* Th at the Σ9 (114)[1-10] symmetric tilt grain boundary in fcc Ir, substituting on the most open Ir site, one solute atom per 1.25 nm²: r2SCAN (remark: this method missed its lab check) segregation energy ΔE_seg from a bulk Ir substitutional site (negative if bound) -3.50 eV